Simulation summary

With MACE-MPA-0 (machine-learned potential), we obtain for orthorhombic strontium stannate (Pnma) (+2% uniaxial strain along [010], other dimensions held) an elastic strain energy of 3.895 meV/atom and a uniaxial tensile stress (negative in compression) of 4.420 GPa.

With PET-OMat-S+D3(BJ) (machine-learned potential), we obtain for Sc4InN5 (I4/mmm) (+3% uniaxial strain along [110]) an elastic strain energy of 9.492 meV/atom and a uniaxial tensile stress (negative in compression) of 8.354 GPa.

Calculations on Ti3CoPd2Ge3 (Amm2) (+2% uniaxial strain along [001], other dimensions held) with PET-MAD-S 1.6 (machine-learned potential) yield an elastic strain energy of 4.532 meV/atom and a uniaxial tensile stress (negative in compression) of 4.662 GPa.

Calculations on MnOsPtGa (R3m) (+4.5% uniaxial strain along [0001], other dimensions held) with PET-OMat-S (machine-learned potential) yield an elastic strain energy of 27.11 meV/atom and a uniaxial tensile stress (negative in compression) of 12.55 GPa.

With PET-OMAD-S (machine-learned potential), we obtain for Zr2TiGeO8 (Cm) (+2% biaxial strain in the (100) plane) an elastic strain energy of 6.520 meV/atom and an average in-plane stress (tensile positive) of 3.908 GPa.

With SevenNet-0 (machine-learned potential), we obtain for rutile TiO2 (P42/mnm) (+2.4% biaxial strain in the (001) plane) an elastic strain energy of 11.17 meV/atom and an average in-plane stress (tensile positive) of 6.692 GPa.

Calculations on Co3NiGeSi3 (R3) (+2% biaxial strain in the (0001) plane) with GFN1-xTB (tight binding) yield an elastic strain energy of 6.297 meV/atom and an average in-plane stress (tensile positive) of 3.973 GPa.

Calculations on Al3PAs2 (Imm2) (+1% uniaxial strain along [100]) with GFN1-xTB (tight binding) yield an elastic strain energy of 0.576 meV/atom and a uniaxial tensile stress (negative in compression) of 0.847 GPa.

With MS2, we obtain for an isolated sheet of germanium monoselenide (-0.8% biaxial strain in its plane) an elastic strain energy of 1.233 meV/atom and a mean in-plane stress (σ_xx + σ_yy)/2 (negative in compression) of -0.491 N/m.

Calculations on Na2Sb2TeSe3 (Pm) (-2% biaxial strain in the (001) plane) with DFT (PBEsol) yield an elastic strain energy of 5.598 meV/atom and an average in-plane stress (tensile positive) of -1.619 GPa.

With SevenNet-0 (machine-learned potential), we obtain for AlNbO4 (Pbcn) (-2.4% biaxial strain in the (001) plane) an elastic strain energy of 13.75 meV/atom and an average in-plane stress (tensile positive) of -9.017 GPa.

With PET-OMAD-S (machine-learned potential), we obtain for In4TeSe2S (Fmm2) (-2% biaxial strain in the (001) plane) an elastic strain energy of 4.565 meV/atom and an average in-plane stress (tensile positive) of -1.381 GPa.

With MACE-MPA-0 (machine-learned potential), we obtain for HfVN2 (P4/mmm) (-3.6% uniaxial strain along [100]) (remark: not the ground state) an elastic strain energy of 14.01 meV/atom and a uniaxial tensile stress (negative in compression) of -12.20 GPa.

With r2SCAN meta-GGA, we obtain for barium calcium tungstate (I4/m) (-4.5% biaxial strain in the (110) plane) an elastic strain energy of 60.30 meV/atom and an average in-plane stress (tensile positive) of -15.42 GPa.

With DFT (PBE), we obtain for In3GaO6 (R3) (+1.2% biaxial strain in the (0001) plane) an elastic strain energy of 3.553 meV/atom and an average in-plane stress (tensile positive) of 3.781 GPa.

Calculations on cubic Rb3Bi (Fm-3m) (+0.8% uniaxial strain along [110]) with r2SCAN meta-GGA yield an elastic strain energy of 0.123 meV/atom and a uniaxial tensile stress (negative in compression) of 0.112 GPa.